Task: estimate the PBEsol result for the (101) surface plane of tetragonal Zr4PtGa [P4/mcc, No. 124] (8.4 Å slab).
Answer: WF 3.77 eV

Q: What does PBEsol give for the (001) surface plane of monoclinic Mg2Au9 [C2/m, No. 12] (6.2 Å slab)?
A: The WF is 5.02 eV.

Q: What does r2SCAN give for the (110) surface of MoRuAl [I4mm] (4.2 Å film)?
A: The WF is 4.69 eV.

Q: What does WC give for a (10-10)-cut slab of YZn2Ga (ca. 7 Å thick, in the ordered crystal's own setting)?
A: The WF is 3.18 eV.

Task: estimate the rMS-RPBEl result for a (010)-cut slab of TaWMo2 (around 9 Å in thickness, indices relative to the ordered structure's axes, outermost Mo exchanged for Nb).
Answer: WF 4.52 eV

Task: estimate the AM05 result for the (11-20) surface of Co2AuCu3Sn6 [P312] (3.5 Å film).
Answer: WF 4.35 eV

Task: estimate the r2SCAN result for the (100) surface plane of tetragonal Sn5As4P [I4/mmm, No. 139] (8.0 Å slab).
Answer: WF 4.95 eV

Task: estimate the LDA result for a (100)-cut slab of BaRhPdSb2 (around 9 Å in thickness, indices relative to the ordered structure's axes, outermost Rh exchanged for Co).
Answer: WF 3.98 eV

Q: What does PBEsol give for a (010)-cut slab of Nb3Pd (roughly 9 Å in thickness, a {110} face of the cubic parent, outermost niobium substituted with vanadium)?
A: The WF is 4.28 eV.

Q: What does r2SCAN+D3(BJ) give for the (110) surface plane of monoclinic PtPdTe4 [C2/m, No. 12] (4.0 Å slab)?
A: The WF is 4.54 eV.

Task: estimate the PBEsol result for the (110) surface plane of tetragonal Ru2PtNiAl4 [P4/mmm, No. 123] (4.3 Å slab).
Answer: WF 4.90 eV

Q: What does r2SCAN give for the (100) surface plane of tetragonal SrAu4ZnIn [I-4m2, No. 119] (7.1 Å slab)?
A: The WF is 4.23 eV.

Task: estimate the HSE06 result for the (10-10) surface plane of hexagonal Ca2Pd6Ge3 [P-62m, No. 189] (6.3 Å slab).
Answer: WF 3.39 eV

Q: What does LDA give for the (100) surface plane of tetragonal CaCo2As2 [P4/nmm, No. 129] (8.1 Å slab)?
A: The WF is 3.95 eV.

Q: What does PBEsol+SOC give for the (100) surface plane of tetragonal TiAgAl2 [I-4m2, No. 119] (7.8 Å slab)?
A: The WF is 4.32 eV.

Task: estimate the r2SCAN+rVV10 result for the (11-20) surface plane of rhombohedral W4C3 [R-3m, No. 166] (6.0 Å slab).
Answer: WF 4.60 eV

Task: estimate the PBEsol result for the (100) surface plane of tetragonal BaMg2AuZn [I4mm, No. 107] (6.7 Å slab).
Answer: WF 3.22 eV

Task: estimate the mBEEF result for the (0001) surface plane of hexagonal YZr3 [P6_3/mmc, No. 194] (5.2 Å slab).
Answer: WF 3.46 eV

Q: What does HSE12s give for the (100) surface plane of tetragonal RbMnP [P4/nmm, No. 129] (13.4 Å slab) (remark: doubtful)?
A: The WF is 2.60 eV.

Task: estimate the LDA result for a (110)-cut slab of Ru4CuAl5 (roughly 9 Å in thickness, a {310} face of the cubic parent, outermost ruthenium substituted with platinum).
Answer: WF 4.73 eV

Task: estimate the r2SCAN result for the (010) surface plane of monoclinic In3AlN3P [Cm, No. 8] (3.6 Å slab).
Answer: WF 4.44 eV

Q: What does r2SCAN give for a (100)-cut slab of TiVAl2 (approximately 8 Å in thickness, {110}-oriented in the parent tetragonal frame, gallium in place of the outermost aluminum)?
A: The WF is 4.19 eV.

Q: What does HSE06 give for a (010)-cut slab of LaYIrGa (around 10 Å in thickness, indices relative to the ordered structure's axes, outermost Ga exchanged for Al)?
A: The WF is 2.92 eV.

Q: What does PBEsol give for the (110) surface plane of tetragonal MnFe2Pt2Ni [P4/mmm, No. 123] (3.8 Å slab) (remark: not the ground state)?
A: The WF is 4.97 eV.